First-principles data

- orthorhombic PtGe2 (Pnnm), As in dilute solid solution: r2SCAN ΔH_sol(As on Ge site) -0.22 eV, heat of solution of arsenic on the germanium sublattice at the solubility limit 0.17 eV, misfit volume of substitutional arsenic on the germanium sublattice 0.1 Å^3
- tetragonal ordered WGe1.5Si0.5 (P4mm), As in dilute solid solution: r2SCAN ΔH_sol(As on Ge site) 0.31 eV, heat of solution of arsenic on the germanium sublattice at the solubility limit 0.47 eV, misfit volume of substitutional arsenic on the germanium sublattice 1.0 Å^3